tetragonal SnAgNi (I4/mmm, no. 139) by vdW-DF3-opt1 => DOS within ~0.2 eV of E_F 0.642 states/eV per atom